First-principles data

r²SCAN gives LiAlB<sub>14</sub> (Imma, no. 74) a Fröhlich coupling constant α for electrons of 1.09, a stabilisation energy of the electron polaron of 32 meV, an electron polaron mass of 0.53 m₀, a Fröhlich electron-phonon coupling parameter for holes of 1.44, a hole-polaron binding energy E<sub>b</sub> of 41 meV and a polaron-renormalised hole mass of 0.93 m₀.
r²SCAN predicts that CaMg5S6 (C2/m) (at 300 K) has a 100 × F<sub>cubic</sub>/F<sub>harmonic</sub> at classical thermal displacements of 18 and a percentage contribution of four-phonon processes to the scattering of heat-carrying phonons of 14.
r²SCAN+rVV10 gives FeNbS5 (P21/m) (at 600 K) (remark: metallic, and in good metals electrons carry most of the heat; the lattice part leaves out scattering by electrons, so may be too high) a κ<sub>L</sub> along a of 1.1 W/(m K), a κ<sub>L</sub> along b of 5.2 W/(m K) and a c-axis phonon thermal conductivity k<sub>ph</sub> of 1.1 W/(m K).
r²SCAN gives russellite Bi<sub>2</sub>WO<sub>6</sub> an average on-site harmonic force constant for bismuth of 186 N/m, an average on-site harmonic force constant for tungsten of 753 N/m and an average on-site harmonic force constant for oxygen of 209 N/m.